Simulation summary

Task: estimate the PBEsol result for CuCdAlS3 (Cm, monoclinic).
Answer: V/N 20 Å3/atom

Q: What does HSE06 give for Mg2GaAl3O8 (R3m, rhombohedral)?
A: The ΔHf is -2.9 eV atom⁻¹.

Task: estimate the r²SCAN result for CdHg3SeS3 (R3m, rhombohedral) (remark: doubtful).
Answer: ΔHf -0.3 eV atom⁻¹

Task: estimate the r²SCAN result for Ti2VC (P63/mmc, hexagonal).
Answer: a-axis length 2.957 Å, c 14.03 Å, mass density 4.961 g/cm3, mean nearest-neighbour distance 2.287 Å and shortest nearest-neighbor distance 2.098 Å